Calculated properties

1. delafossite PdCoO2 [R-3m, no. 166], Au on the Co site, 1 in 7: DFT-r2SCAN energy of substitution 6.1 eV
2. Au2CuIn [I-4m2], Hg substituting for In, 1 in 9: DFT-PBEsol energy of substitution 0.6 eV
3. Au4GeSb3 [Pm-3m, no. 221], In on the Au site (next to 6 Sb), 1 in 16: PET-OMat-S (machine-learned potential) energy of substitution 0.2 eV
4. intermetallic Ca3Pd2Au7 [C2/m, no. 12], Na on the Ca site (20-fold site), 1 in 9: DFT-r2SCAN energy of substitution 1.5 eV